At the r2SCAN level, Cd₂GeO₄ (cadmium orthogermanate) (Pnma) shows a ρ_calc of 5.25 g cm⁻³, an energy above the lowest-energy combination of other phases of 70 meV/atom and an E_coh of 3.98 eV/atom. In experiments on Cd2GeO4 (olivine, Pnma), the density is 6.4 g/cm³ (direct density measurement).
According to r2SCAN, tetragonal zircon bismuth vanadate (I4₁/amd) has a ρ_calc of 6.26 g cm⁻³, an energy above the lowest-energy combination of other phases of -61 meV/atom and an E_coh of 5.17 eV/atom. When BiVO4 (I41/amd) is measured, the density is 6.25 g/cm³ (dreyerite, X-ray).
At the r2SCAN level, anduoite (ruthenium diarsenide) shows a ρ_calc of 8.24 g cm⁻³, an energy above the lowest-energy combination of other phases of -139 meV/atom and an E_coh of 4.46 eV/atom. Experiment gives it a density of 8.364 g/cm³ (loellingite, 298 K).
According to r2SCAN, LaRh₂Zn₄ (P4₂/mnm) has a ρ_calc of 8.48 g cm⁻³, an energy above the lowest-energy combination of other phases of 40 meV/atom, an E_coh of 3.50 eV/atom and a D(EF) of 0.35 per eV per atom.
According to r2SCAN+rVV10, CuAl₃As₂Se₂ (P4̄m2) has a ρ_calc of 4.27 g cm⁻³, an energy above the lowest-energy combination of other phases of 10 meV/atom and an E_coh of 4.02 eV/atom.
According to r2SCAN, Hf₄C₃N (R3̄m) has a ρ_calc of 12.91 g cm⁻³, an energy above the lowest-energy combination of other phases of 9 meV/atom, an E_coh of 8.03 eV/atom and a D(EF) of 0.14 per eV per atom.
According to r2SCAN, K3NpO4(O2) (P21/c) has a ρ_calc of 4.40 g cm⁻³, an energy above the lowest-energy combination of other phases of 41 meV/atom and an E_coh of 4.54 eV/atom.
According to r2SCAN+U, MgFe(CO₃)₂ (R3̄) has a ρ_calc of 3.49 g cm⁻³ and an energy above the lowest-energy combination of other phases of -1 meV/atom. Experimentally, MgFe(CO3)2 (pistomesite, R-3c) has a density of 3.5 g/cm³.
At the r2SCAN level, Sr₂AlSbO₆ (I4/m) shows a ρ_calc of 5.94 g cm⁻³, an energy above the lowest-energy combination of other phases of -28 meV/atom and an E_coh of 5.46 eV/atom.
According to r2SCAN, Sr2CaWO6 (Pmmn) has a ρ_calc of 5.77 g cm⁻³, an energy above the lowest-energy combination of other phases of 65 meV/atom and an E_coh of 6.06 eV/atom.
At the r2SCAN level, cubic perovskite RbPaO₃ shows a ρ_calc of 7.19 g cm⁻³, an energy above the lowest-energy combination of other phases of -161 meV/atom and an E_coh of 6.49 eV/atom.
According to r2SCAN+rVV10, CdSnBiAs (Cc) has a ρ_calc of 6.62 g cm⁻³, an energy above the lowest-energy combination of other phases of 55 meV/atom, an E_coh of 2.64 eV/atom and a D(EF) of 0.00 per eV per atom.
At the r2SCAN level, AgCuHgSiSe4 (I-4) shows a ρ_calc of 6.18 g cm⁻³, an energy above the lowest-energy combination of other phases of 7 meV/atom and an E_coh of 3.08 eV/atom.
At the r2SCAN level, La₅Cu₂ (C2/c) shows a ρ_calc of 6.38 g cm⁻³, an energy above the lowest-energy combination of other phases of 25 meV/atom, an E_coh of 3.99 eV/atom and a D(EF) of 1.03 per eV per atom.
According to r2SCAN+rVV10, HgMnCl4 (R-3m) has a ρ_calc of 4.58 g cm⁻³, an energy above the lowest-energy combination of other phases of 24 meV/atom and an E_coh of 2.81 eV/atom.
At the r2SCAN level, MgBe3Si4N8 (P1) (no spin) shows a ρ_calc of 3.22 g cm⁻³ and an E_coh of 5.73 eV/atom.